First-principles data

According to r2SCAN, CsZr2V3O12 (P213, no. 198) has a formation energy of -3.0 eV/atom.
At the r2SCAN level, ScMoGe (P-62m, no. 189) (nonmagnetic calculation) shows a formation energy of -0.4 eV/atom.
According to r²SCAN+rVV10, BaIn2Te4 (I-4, no. 82) has a formation energy of -0.9 eV/atom.
According to r²SCANh, NaCu15Zn8Sn8S32 (P-4) has a formation energy of -0.6 eV/atom.
According to r²SCAN+rVV10, Ba2GdO3I (P4/nmm, no. 129) has a formation energy of -3.0 eV/atom.
According to r²SCAN+U, Ge3Mo2O9 (P-1, no. 2) has a formation energy of -1.9 eV/atom.
At the r2SCAN level, HfNb3O6 (R-3, no. 148) shows a formation energy of -2.9 eV/atom.
At the r²SCAN+rVV10 level, Ta2BSe2 (R-3m, no. 166) shows a formation energy of -0.8 eV/atom.